Simulation summary

In3Se2S [P3m1] (at 3 GPa) was studied in HSE06+D3, where its volume change equals -9.314 %.